## cubic perovskite PbSnO3 (Pm-3m)
optB88-vdW results
remark: doubtful
hole effective mass (harmonic mean over directions): 1.587 m_e